First-principles data

- pristine Cu(111), ordered monolayer of the carboxylic acid C3H6O2 (R-COOH → RCOO* + ½ H2, R = ethyl): rev-vdW-DF2 (remark: this kind of calculation missed its lab check) most stable coverage by energy per molecule (among 3.64, 4.55 and 5.21) 4.55 molecules/nm²
- pristine Mo(110), ordered monolayer of the carboxylic acid C9H18O2 (R-COOH → RCOO* + ½ H2, R = octyl): optB88-vdW on rev-vdW-DF2 geometries (remark: this kind of calculation missed its lab check; at one density or more, a carboxylate has bent over, and binds through its carbon too) most stable coverage by energy per molecule (among 3.58, 4.09 and 4.77) 3.58 molecules/nm²
- pristine (-111) facet of monoclinic-phase HfO$_2$, ordered monolayer of the carboxylic acid C7H6O2 (R-COOH → RCOO* + H*, R = phenyl, H* on a surface anion): BEEF-vdW on rev-vdW-DF2 geometries (remark: this kind of calculation missed its lab check) optimal packing density in terms of energy per molecule, comparing 2.29 and 4.58 2.29 molecules/nm²